Computed values

lithium aluminide [Fd-3m], rearranged defect originating from O_Li; r2SCAN + defect scattering theory (remark: not checked against measurements; a host atom left its site as it relaxed); specific residual resistivity (dilute limit) 117 μΩ cm per at.%
Al8Mo3 [C2/m], C at an interstitial site next to a vacancy on the Mo sublattice, vacancy on the 4i Mo site, in a hole beside the vacant site, cell with β = 101°; LAK + defect scattering theory (remark: not checked against measurements; only the initial slope, as a whole at.% may add far less; may not be converged with the cell's size); orientationally averaged specific residual resistivity (dilute limit) 12700 μΩ cm per at.%
AlCu [C2/m], F at an interstitial site, one host Cu atom dislodged from its regular site, lattice angle β of 125°; r2SCAN + defect scattering theory (remark: not checked against measurements; less reliable, as a host atom has left its site); orientationally averaged specific residual resistivity (dilute limit) 14.8 μΩ cm per at.%; dilute-limit defect resistivity per at.% for current along a 16.8 μΩ cm per at.%; b-axis residual resistivity per atomic percent in the dilute limit 12.5 μΩ cm per at.%; c-axis residual resistivity per atomic percent in the dilute limit 13.9 μΩ cm per at.%
Al3Y [P6_3/mmc], N at an interstitial site next to a vacancy on the Y sublattice, in a hole beside the vacant site; LAK + defect scattering theory (remark: not checked against measurements); orientationally averaged specific residual resistivity (dilute limit) 63.8 μΩ cm per at.%